First-principles data

RPBE//rev-vdW-DF2 run on dissociation of adsorbed MoOBr into adsorbed MoO and Br on Mo(321) finished: activation energy from the adsorbed reactant = 0.04 eV
harmonic transition-state theory on optB88-vdW//rev-vdW-DF2 run on Cl–H bond scission in HCl* to give Cl* and H* on Si-terminated hexagonal MoSi₂(101̄1) (remark: the same calculation in rev-vdW-DF2 missed its lab check on barriers) finished: log10 of the forward rate constant in s⁻¹ at 200 °C = 9.7, log10 of the forward rate constant in s⁻¹ at 300 °C = 10.0, log10 of the forward rate constant in s⁻¹ at 400 °C = 10.2, lg(k_rev/s⁻¹) at 300 °C, site-normalised, unit coverages = -1.4, base-10 logarithm of the reactive sticking coefficient at 300 °C = -1.6
r²SCAN on r²SCAN+rVV10 geometries run on amorphous Al₂O₃ with 7.2 F atoms/nm², surface Al atom (bonded to F and 2 O, and to Cl of the adsorbate; 1.0 Å below the adsorbate-free surface's top heavy atom) beside intact adsorbed TaCl5, surface concentration Γ = 0.90 nm⁻² (remark: one small patch, and a learned potential made the glass; the surface is metastable, as it has a lower form; a bond of the surface opens) finished: ground-state q_Bader(Al) = 2.47 e, Bader atomic charge q(Al) in the core-hole final state, hole charge counted = 2.90 e
RPBE//r²SCAN+rVV10 run on Si₃N₄(101̄0) (β phase, clean surface + 0.8 adsorbed HF per nm²), reaction HF(g) → HF(surface, split or whole), 1.32 nm² surface cell (remark: not checked against measurements; a rebuilt layer, which a real surface needn't reach) finished: ΔEr averaged over coverage from 0 to this value = -4.13 eV
r²SCAN with half a core hole run on indium zinc oxide (amorphous, 1 In per 1 Zn), O atom (neighbours Zn at 1.96 Å (which has 4 O), In at 2.02 Å (5 O), In at 2.14 Å (6 O)), defect-free, melt-quenched sample 1, broadened by 1 eV, energy scale aligned to the experimental peak of ZnO (remark: not checked against measurements; a learned potential made the glass) finished: O K-edge XANES peak height (absolute cross section, peak 1 of 3) = 0.97 Mb, O K-edge absorption cross section at the 2nd of 3 peaks = 0.95 Mb, O K-edge NEXAFS cross section at the 3rd of 3 maxima = 0.77 Mb
r2SCAN run on V_O + SH complex near the a-Al₂O₃/a-InGaZnO₄ interface, 0.2 Å from interface 1 on the amorphous InGaZnO₄ side (remark: one site in one model; shallow levels aren't counted; the passivant doesn't stay bonded at the defect) finished: q(EF = E_VBM), a-InGaZnO₄ = 3 e, equilibrium defect charge in the n-type limit, EF = EC of amorphous InGaZnO₄ = 1 e
r²SCAN with HSE06 band edges run on monoclinic hafnium(IV) oxide (space group P2₁/c), Sc replacing Hf, under the most favourable growth conditions for the dopant, Δμ_Sc = -8.01 eV and Δμ_Hf = -9.21 eV relative to the elemental phases (remark: not checked against measurements) finished: formation energy at the VBM for charge state +1 = 1.04 eV, formation energy at the VBM for charge state -1 = 2.48 eV, formation energy ΔEf with the Fermi level at the center of the bandgap = -0.37 eV
optB88-vdW//rev-vdW-DF2 run on the reaction Ru(dmpd)2(g) + 14 HCOOH(g) → Ru(s) + 28 CO(g) + 25 H2(g), dmpd: 2,4-dimethylpentadienyl (remark: this method missed its lab check, putting depositions too far uphill) finished: reaction energy (electronic) = 33.06 eV, reaction free energy at 200 °C with each gas at 1 bar = 1.52 eV, reaction free energy at 300 °C with each gas at 1 bar = -3.72 eV, reaction free energy at 400 °C with each gas at 1 bar = -8.99 eV
a mean-field microkinetic model on RPBE//rev-vdW-DF2 (worse than guessing on published processes) run on thermal ALD of NbSi2 on Si-terminated NbSi2(10-12) from NbCl5, then SiH3CH3, doses: 10 Pa for 2 s then 100 Pa for 10 s, with 5 s purges (remark: this model missed its lab check; some by-products' volatility is assumed; saturation is unsure, as dense layers rebuild the surface; no growth of NbSi2, with solid C favoured; that may be false, as this functional puts deposition too far uphill; the cycles swing, perhaps falsely, and their mean is taken) finished: net Nb atom uptake per ALD cycle at 300 °C = -0.033 atoms/nm², net Si atom uptake per ALD cycle at 300 °C = -0.065 atoms/nm²
RPBE//r²SCAN+rVV10 run on hydrogen-terminated silicon (110) with one Si-H bond per top-layer atom, etch step (*Si)(*SiH)2SiH + H2O(g) → (*SiH)2SiH(OH) + *SiH (H2O breaking the Si-Si back bond), 1.25 nm² surface cell (remark: not checked against measurements) finished: adsorption energy E_ads before reaction (negative = exothermic) = 0.05 eV, relative energy of the product (separated reactants = 0) = 0.17 eV
ωB97M-V//ωB97X-D3(BJ) run on gaseous OsMe⁻, anion of: methylosmium (remark: a ground state's spin is unsure) finished: 2S+1 (ground state) = 3
RPBE//rev-vdW-DF2 run on reaction Ir(CH₂CHCH₂)₃* + O* → Ir(CH₂CHCH₂)₂(CH₂CHCH)* + OH* on the Ir(211) surface finished: E_act vs. separately adsorbed reactants = 2.28 eV
HSE06 on r²SCAN geometries run on low-density a-InGaZnO₄ model with ρ = 5.53 g·cm⁻³, O atom (bonded to 2 In and 1 Ga; 2.93 Å from the defect) at an O vacancy holding one H (charge -1; as H on metal; the missing O was bonded to 2 In and 1 Zn; nearest metals Zn at 1.7 Å, In at 1.7 Å, In at 2.3 Å, Zn at 3.2 Å and In at 3.3 Å) (remark: such values missed their lab check; a learned potential made the glass; metals trap two of the electrons, and in HSE06 such forms are almost never as stable as charge +1) finished: ¹⁷O quadrupole coupling constant (C_Q) = 4.39 MHz
transition-state theory on r²SCAN+rVV10 (no better than guessing on published processes) run on bare Mo(110) versus amorphous Si3N4 with 4.3 NH2 and 4.3 NH per nm², initial uptake of tetrakis(dimethylamido)molybdenum after the inhibitor aniline (100 Pa; a full layer wherever it stays), precursor at 10 Pa (remark: this method missed its lab check on sticking probabilities; first steps on ideal surfaces, not a film's selectivity; one patch of a glass that a learned potential made; the reference surface relaxed to a lower form; the slab has a lower form; this approach missed its lab check on selectivity) finished: log10 of the relative uptake rate on Mo(110) versus Si₃N₄ at 150 °C = -14.9, log10 of the relative uptake rate on Mo(110) versus Si₃N₄ at 250 °C = -12.5, log10 of the relative uptake rate on Mo(110) versus Si₃N₄ at 350 °C = -10.9
PBEsol ΔSCF on r²SCAN+rVV10 geometries run on bare CoSi2(111), ending in a Si-Co-Si trilayer, F atom (bonded to Si of the surface) of reacted WF6 (split into F5W (on Co and Si) and F (on Si)), coverage 0.91 per nm² (remark: not checked against measurements; other products may be lower) finished: F 1s binding energy shift relative to F bonded to W in gas-phase WF₆ (work function of the adsorbate-free surface added) = -3.58 eV
DD-PBE0 run on self-trapped holes (a peroxide at charge +2) in amorphous In-Ga oxide (In:Ga = 3:1), on atoms within a few Å of an O site at the top of the valence band, originally bonded to In at 2.02 Å, In at 2.05 Å, In at 2.10 Å, Fermi level at the conduction band minimum, against the perfect film (remark: a learned potential made the glass; not checked against measurements, and a related check on crystals missed; one site in one model) finished: E^f (q = +2) = 3.38 eV